Calculated properties

crystal	symmetry	functional	cell parameter a [angstrom]	length of lattice vector c [angstrom]	crystal density [g cm⁻³]	average nearest-neighbor distance [angstrom]	shortest bond length from In to its first coordination sphere [angstrom]	maximum distance from In to its first-shell neighbors [angstrom]
In5N2P2Sb	R3m	DFT-r2SCAN	3.968	50.51	5.682	2.358	2.140	2.550